| crystal | symmetry | method | result |
|---|---|---|---|
| Y3Pt12Sb | No. 123 | r²SCAN | mean Bader charge (Y) 1.81 e; mean Bader charge (Pt) -0.54 e; mean Bader charge (Sb) 1.06 e |
| GdB12H12 | No. 9 | r²SCAN | nearest neighbours (B–H) 1.18 Å; nearest neighbours (Gd–H) 2.41 Å |
| BaInGe | No. 156 | r²SCAN | absorption of a small sphere in water (400 to 700 nm) 13 μm²/μm³; absorption of a small sphere in water (700 to 1350 nm) 5.4 μm²/μm³ |
| CsTlCuCl4 | No. 11 | r2SCAN+U+rVV10 | field gradient Vzz (Cu) -16.6 ×10²¹ V/m²; field gradient's asymmetry (Cu) 0.46; quadrupole coupling size (Cu) 88.5 MHz; highest NQR line (Cu) 45.7 MHz |